Simulation summary

* isolated neutral Xe–Au atom pair, lowest electronic state found, classical scattering by the repulsive part of the potential, by centre-of-mass energy: scalar-relativistic r2SCAN (remark: not checked against measurements) transport cross-section σtr at E = 100 eV 5.90 Å², transport cross-section σtr at E = 300 eV 3.92 Å², transport cross-section σtr at E = 1000 eV 2.30 Å², transport cross-section σtr at E = 3000 eV 1.28 Å²